When a (101) film of W<sub>2</sub>Cr (about 12 Å thick ({310} on the underlying cubic axes), with Mo for the outermost W) is calculated with rMS-RPBEl, the work function φ is 3.3 eV.
When neutral H<sub>i</sub> in ThIrSi<sub>3</sub> in I4mm, no. 107 (25-atom cell) is calculated with HSE12, the mean density of states in a window of roughly ±0.4 eV centred on E<sub>F</sub> is 0.262 states/eV per atom.
We ran DFT-r2SCAN on a (0001)-oriented surface of manganese (Mn) in R-3m, no. 166 (9.9 Å film) (remark: doubtful: it includes the strain energy of another functional's geometry) and found that its surface energy γ is 2.9 J/m2.
We ran Hartree-Fock on a neutral Li interstitial in VB2F8 in C2/m (33-atom cell) and found that its total magnetic moment per cell is 10 μB and its largest single-site spin moment (m<sub>max</sub>) is 3.090 μB.